Calculated properties

[mBEEF] HfZrN (P3m1), (11-20) surface, 14.5 Å film (remark: doubtful: it includes the strain energy of another functional's geometry): E_surf = 1.98 J/m^2
[HSE06] MgScZr(110) surface (I4mm, tetragonal), 11.3 Å thick film (remark: doubtful: it includes the strain energy of another functional's geometry): E_surf = 1.42 J/m^2
[MACE-MPA-0 (machine-learned potential)] N2NiY2(001) surface (I4/mmm, tetragonal), 11.9 Å thick film: E_surf = 1.21 J/m^2
[SG4] AsNbNi(001) surface (Pnma, orthorhombic), 10.8 Å thick film (remark: doubtful: it includes the strain energy of another functional's geometry): E_surf = 2.14 J/m^2
[MACE-MPA-0 (machine-learned potential)] Ga4Mn2Sc(101) surface (I4/mmm, tetragonal), 4.0 Å thick film: E_surf = 1.13 J/m^2
[vdW-DF-C09] AlY2Zn(110) surface (Fm-3m, cubic), 7.5 Å thick film (remark: doubtful: it includes the strain energy of another functional's geometry): E_surf = 1.48 J/m^2
[HSE06] RuZr5(100) surface (C2/m, monoclinic), 20.5 Å thick film (remark: doubtful: it includes the strain energy of another functional's geometry): E_surf = 1.62 J/m^2
[SevenNet-0 (machine-learned potential)] Nb5Ta6(100) surface (C2/m, monoclinic), 5.9 Å thick film: E_surf = 2.62 J/m^2